Computed values

Formula; Case; Theory; Remark; Reaction energy (from the separated reactants to the adsorbed products) [eV]
a-HfO2 with an OH site density of 6.7 sites/nm²; "reaction [C2H2N3]* + HfCl4 → Cl* + [C2H2N3]HfCl3* at a full inhibitor layer of 1,2,4-triazole (bound by triazole + OH* → C2H2N3* + H2O; 4.2 per nm²), 1.19 nm² surface unit cell"; r²SCAN+rVV10; "not checked against measurements; one patch of a glass that a learned potential made"; -1.47
a-SiO2 with an OH site density of 4.1 sites/nm²; "reaction [C8H17O3P]H* + Ru(EtCp)2 → [C8H17O3P]Ru(EtCp)* + EtCpH (Ru(EtCp)2 = bis(ethylcyclopentadienyl)ruthenium) at a full inhibitor layer of octylphosphonic acid (bound by OctPO3H2 + OH* → PC8H18O3* + H2O; 4.1 per nm²), less one molecule per cell,, 1.45 nm² surface unit cell"; r²SCAN+rVV10; "not checked against measurements; one patch of a glass that a learned potential made; the reference layer relaxed to a lower form; the slab has a lower form"; 1.51
Ru(0001) (clean surface); "reaction CCTBA → Co2(CO)5(C6H10)* + CO* (CCTBA = dicobalt hexacarbonyl tert-butylacetylene) at a full inhibitor layer of (dimethylamino)trimethylsilane (bound by SiMe3(NMe2) → SiC5H14N* + ½ H2; 1.9 per nm²), 1.57 nm² surface unit cell"; optB88-vdW//r²SCAN+rVV10; "not checked against measurements; the inhibitors move aside, over an unknown barrier"; -3.38